Within HSE06, Sc5RhIn4 [P4/mmm] (remark: doubtful) is found to have an average DOS within approximately ±0.2 eV of the Fermi level of 0.362 states/eV per atom and a spin polarisation near the Fermi level of 10.71 %.
A (010) film of Sc3RhGaAl2Sn2 (about 12 Å thick ({10-10} on the underlying hexagonal axes)) was studied in r2SCAN, where its average DOS within approximately ±0.2 eV of the Fermi level equals 0.478 states/eV per atom.
The (110) surface of VW2GeSi5 [I4mm] (4.5 Å film) was studied in LDA, where its average DOS within approximately ±0.2 eV of the Fermi level equals 0.634 states/eV per atom.
A (100) film of intermetallic Ba3Al2Sn2 (thickness ≈ 11 Å, Cd substituted for the outermost Al) was studied in r2SCAN, where its average DOS within approximately ±0.2 eV of the Fermi level equals 0.826 states/eV per atom.
The (100) surface of ScMnPt2 [I4/mmm] (6.1 Å film) was studied in HSE06, where its average DOS within approximately ±0.2 eV of the Fermi level equals 0.403 states/eV per atom, its spin polarisation near the Fermi level equals -11.40 % and its maximum site-projected spin moment equals 4.629 μB.
Within PBEsol, a (100) slab of orthorhombic LuFeO3 [Pnma] (11.0 Å thick) is found to have an average DOS within approximately ±0.2 eV of the Fermi level of 0.491 states/eV per atom and a spin polarisation near the Fermi level of -76.77 %.
Within HSE06, a (101) slab of ruthenium zinc silicide Ru3ZnSi2 [P4/mmm] (11.1 Å thick) (remark: doubtful) is found to have an average DOS within approximately ±0.2 eV of the Fermi level of 0.262 states/eV per atom.
A (001) slab of intermetallic Ca2Pd6Ga [C2/m] (11.7 Å thick) was studied in PBEsol, where its average DOS within approximately ±0.2 eV of the Fermi level equals 0.375 states/eV per atom.
Within r²SCAN+D3(BJ), a sheet of tantalum palladium nickel telluride TaPdNiTe3 [P2_1/m] (thickness 1 layer) is found to have an average DOS within approximately ±0.2 eV of the Fermi level of 0.309 states/eV per atom.
Within HISS+SOC, the (100) surface of LaRhSn3 [I4mm] (7.1 Å film) (remark: doubtful) is found to have an average DOS within approximately ±0.2 eV of the Fermi level of 0.393 states/eV per atom.
Within HSE06, a (110) slab of Ti4CN3 [P2/c] (7.6 Å thick) is found to have an average DOS within approximately ±0.2 eV of the Fermi level of 0.189 states/eV per atom.
A (11-20) slab of intermetallic YScPd2Ga2 [P-3m1] (6.6 Å thick) was studied in vdW-DF3-opt1, where its average DOS within approximately ±0.2 eV of the Fermi level equals 0.966 states/eV per atom.
A (111) slab of intermetallic MnIr3 [Pm-3m] (4.4 Å thick) was studied in r²SCAN+rVV10, where its average DOS within approximately ±0.2 eV of the Fermi level equals 0.773 states/eV per atom, its spin polarisation near the Fermi level equals 34.49 % and its maximum site-projected spin moment equals 4.112 μB.
Within HSE06, a (100) film of calcium palladium nickel phosphide CaPdNiP2 (thickness ≈ 8 Å, Sr substituted for the outermost Ca) is found to have an average DOS within approximately ±0.2 eV of the Fermi level of 0.291 states/eV per atom.
Within HSE06, a (10-10) slab of palladium tin telluride Pd6SnTe2 [P-62m] (19.3 Å thick) is found to have an average DOS within approximately ±0.2 eV of the Fermi level of 0.358 states/eV per atom.
A (110) slab of intermetallic ZrTiCoPd [P4mm] (8.3 Å thick) was studied in PBEsol, where its average DOS within approximately ±0.2 eV of the Fermi level equals 0.893 states/eV per atom.
Within r²SCAN+rVV10, a (110) slab of intermetallic ScHfRuCo [F-43m] (8.9 Å thick) is found to have an average DOS within approximately ±0.2 eV of the Fermi level of 0.725 states/eV per atom.
BaMnPF [P4/nmm] was studied in r²SCAN+rVV10, where its average DOS within approximately ±0.2 eV of the Fermi level equals 0.335 states/eV per atom, its spin polarisation near the Fermi level equals -51.03 % and its maximum site-projected spin moment equals 4.275 μB.
Within PBEsol, a (110) slab of intermetallic Au4CuGa2 [Pbam] (10.9 Å thick) is found to have an average DOS within approximately ±0.2 eV of the Fermi level of 0.322 states/eV per atom.
A (110) slab of rhodium zinc boride Rh2ZnB [Cmcm] (11.2 Å thick) was studied in HSE06, where its average DOS within approximately ±0.2 eV of the Fermi level equals 0.277 states/eV per atom.
Within PBEsol, a (001) film of intermetallic YCoAl2 (thickness ≈ 14 Å, Si substituted for the outermost Al) is found to have an average DOS within approximately ±0.2 eV of the Fermi level of 0.686 states/eV per atom.
Within PBEsol, the (110) surface of Cs2NbBr2I4 [C2/m] (13.6 Å film) is found to have an average DOS within approximately ±0.2 eV of the Fermi level of 1.076 states/eV per atom.
A (11-20) slab of Ti4SnC2P [P-6m2] (7.9 Å thick) was studied in PBEsol, where its average DOS within approximately ±0.2 eV of the Fermi level equals 0.475 states/eV per atom.
intermetallic CoPtZn2 [Fm-3m] was studied in LDA+SOC, where its average DOS within approximately ±0.2 eV of the Fermi level equals 0.518 states/eV per atom.